First-principles data

According to r²SCAN on r²SCAN+rVV10 geometries, 2H-WS2 (P63/mmc) with Mn on 4.17% of the W sites (7.7×10²⁰ cm⁻³) (bulk layered crystal, periodic array of neutral dopants, at the undoped r2SCAN+rVV10 lattice, site symmetry mm2, no spin-orbit coupling) (remark: not checked against measurements; another form is close in energy, and other methods may prefer it; the valence band edge is ill-defined) has a shift of the lowest majority-spin VBM-derived level upon doping of -0.279 eV, a spectral wt. (lowest VB-edge sublevel, maj. spin) of 49 %, a doping-induced shift of the second-lowest level of the split valence band edge (majority spin) of 0.160 eV, a spectral weight of the second-lowest-energy component of the split valence band maximum in the majority-spin channel of 29 %, a doping-induced shift of the third-lowest level of the split top of the valence band, majority-spin of 0.470 eV and a SW of the third-lowest valence-band-edge sublevel, majority spin of 18 %. At the HSE06+D3(BJ) level, Mo_Al near the interface of monolayer MoS2 capped with amorphous Al2O3 (layer: amorphous Al2O3, distance from interface 1: 5.0 Å, bonded atoms: 4 O) (remark: one site in one model; shallow levels aren't counted; includes a wider rearrangement of the stack) shows a stable defect charge at E_F = E_V of 1L-MoS2 of 2 e and a most stable charge state for E_F at the CBM of single-layer MoS2 of 1 e. According to r²SCAN+rVV10, the band of the bend of OH bonded to Si (mixed with the Si-O stretch of OH bonded to Si; motion of the slab's own bonds; one mode per cell) at the reacting site after the step O-H* + O-Ru(EtCp)* → (O)2Ru* + EtCpH (earlier: Ru(EtCp)(dmpd) binds at O-H and loses dmpd as Hdmpd; dmpd = 2,4-dimethylpentadienyl) on amorphous SiO2 slab bearing 4.1 OH per square nanometer of surface (computational cell 1.5 nm² in area) (remark: one small patch, and a learned potential made the glass; the product may have lower forms) has a participation of the named motion in the band of 51 %. At the r²SCAN+rVV10//rev-vdW-DF2 level, CH3CHCHC* → CH2CHCHC* + H* on Al/Cu-terminated θ-CuAl2(101) (remark: not checked against measurements; the surface itself rearranges) shows a reaction energy with each species adsorbed separately of 0.21 eV.